[HSE06] 4H-silicon carbide [P6₃mc], F–Sc complex (FC–ScSi), 4H polytype, charge -1, spin 1/2, on the hexagonal site of Si and the quasi-cubic site of C, about Cs symmetry, nucleus: Sc with 1 F at 2.02 Å and 3 C at 2.13 to 2.17 Å, part of the defect and with the most spin (remark: transition-metal guests' couplings missed their lab check): A(⁴⁵Sc) principal value of smallest magnitude = 6.42 MHz, eigenvalue of the hyperfine matrix A(⁴⁵Sc) with the middle absolute value = -17.7 MHz, eigenvalue of the hyperfine matrix A(⁴⁵Sc) with the largest absolute value = 66.9 MHz, core spin-polarisation part of the isotropic HFCC of scandium-45 = -24.6 MHz